Calculated properties

DFT-LDA predicts that GaInO3 (C2/m) has a theoretical minimum direct band gap of 1.393 eV. In experiments on it, the band gap is 3.3 eV (β-Ga2O3 type, approximate).
HSE06 hybrid DFT predicts that the gold bismuth indium oxide Au2BiInO4 (#164) has a theoretical minimum direct band gap of 2.783 eV.